Calculated properties

Formula; Space group; Case; Functional; Calculated band gap [eV]
trigonal Cd6SSe5(10-10) surface; P31m; 6.4 Å film; DFT-HSE06; 2.7
hexagonal TiRhAs (titanium rhodium arsenide); P-62m; -; DFT-HSE06; 0.0
Zn4SiGe3As8; C2; -; DFT-PBEsol; 0.0
hexagonal Cu-Au-Sn compound Cu6AuSn; P-6m2; -; BLYP; 0.0
MgLaPd2; R-3m; -; TM; 0.0
rhombohedral Pt-Cu compound Pt3Cu(11-20) surface; R-3m; 5.4 Å film; DFT-HSE06; 0.0
orthorhombic Al3PAs2(010) surface; Cmc21; 10.3 Å film; DFT-r2SCAN; 2.0
tetragonal Sr-Au-Zn compound SrAu2Zn2(100) surface; P4/nmm; 9.0 Å film; DFT (LDA); 0.0